Computed values

CuCo4AlSe8 (space group F-43m) by r2SCAN meta-GGA -> average Cu Bader charge 0.44 e, average Co Bader charge 0.63 e, average Al Bader charge 2.18 e, average Se Bader charge -0.64 e
Cs2KMn3F12 (space group C2/c) by r2SCAN+U shifted to the HSE06 gap -> energy at which direct absorption first reaches 1 per micrometre 3.71 eV, calculated absorption onset relative to the band gap 0.00 eV, energy at which direct absorption first reaches 10 per micrometre 3.98 eV, coefficient of direct absorption for 589 nm light 0.00 per μm, ideal solar cell efficiency η (thickness L = 0.5 μm, direct absorption) 0.5 %
Nb2Ni2In (space group P4/mbm) by r2SCAN meta-GGA -> electric field gradient (EFG) Vzz at niobium nuclei 9.39 ×10²¹ V/m², ηQ(Nb) 0.15, magnitude of the Nb quadrupole coupling constant 72.7 MHz, highest-frequency Nb NQR line 12.1 MHz, electric field gradient (EFG) Vzz at nickel nuclei -3.07 ×10²¹ V/m², ηQ(Ni) 0.11
CuSeO4 (space group Pnma) by r2SCAN meta-GGA -> elastic stiffness C44 28.7 GPa, elastic stiffness C55 36.1 GPa, elastic stiffness C66 27.1 GPa